DFT results

Ni$_{2}$CuAl$_{3}$ (space group Cmmm), at 20 GPa / DFT-r2SCAN / lowest optical phonon at the zone centre (negative if imaginary) 106.0 cm⁻¹